compound & space group & method & remark & magnetization M [μ_B/atom] \\
\hline
MgNi$_2$Sn$_4$ & #140 & r2SCAN+rVV10 & - & 0.00 \\
Mg$_5$Se$_4$I$_2$ & #164 & r2SCAN+rVV10 & - & 0.00 \\
LuBiGeWO$_8$ & #82 & HSE06 & - & 0.00 \\
tetragonal CuIrDyGe2 & P4/nmm & PBE & 4f moments left out & 0.00 \\
monoclinic lithium zirconate & - & r2SCAN+D4 & - & 0.00 \\
V$_2$SnC MAX phase & #194 & r2SCAN & - & 0.00 \\
Y$_3$Al & #221 & r2SCAN & - & 0.36 \\
CaYRu$_2$O$_6$ & #44 & r2SCAN & - & 0.30 \\